Calculated properties

GGA-PBE run on In₂GaSbAs₂ (space group P3m1), neutral As self-interstitial (Asᵢ), 36-atom cell, chemical potentials of the pure elements finished: formation energy = 2.2 eV
LDA run on scandium aluminum nitride Sc₃Al₂N₅ (space group R3̄m), neutral missing Sc atom (VSc) (site 1 of 2), 40-atom cell, chemical potentials of the pure elements (remark: doubtful: it includes the strain energy of another functional's geometry) finished: formation energy = 9.9 eV
LDA run on tungsten molybdenum silicide W₂MoSi₆ (space group C222), neutral Mo-on-Si antisite defect (MoSi) (next to 3 Mo, 5 Si and 2 W), 36-atom cell, chemical potentials of the pure elements (remark: doubtful: it includes the strain energy of another functional's geometry) finished: formation energy = 2.7 eV
MACE-MPA-0 (machine-learned potential) run on palladium nickel silicide PdNiSi₂ (space group Pmn2₁), neutral Si-on-Ni antisite defect (SiNi), 32-atom cell, chemical potentials of the pure elements finished: formation energy = 2.2 eV
PET-OMat-S (machine-learned potential) run on AlCu (space group P-1), neutral Al vacancy (next to 6 Al and 6 Cu), 30-atom cell, Al-rich finished: formation energy = 1.0 eV
SevenNet-0 (machine-learned potential) run on inverse spinel CdIn₂O₄ (space group Imma), neutral missing Cd atom (VCd), 28-atom cell, chemical potentials of the pure elements finished: formation energy = 4.7 eV
r²SCAN run on magnesium indium aluminum oxide MgInAlO₄ (space group Imma), neutral O self-interstitial (Oᵢ), 28-atom cell, chemical potentials of the pure elements finished: formation energy = 1.2 eV
WC run on Au, neutral B at an interstitial site (Bᵢ), 27-atom cell, chemical potentials of the pure elements (remark: doubtful: it includes the strain energy of another functional's geometry) finished: formation energy = 1.2 eV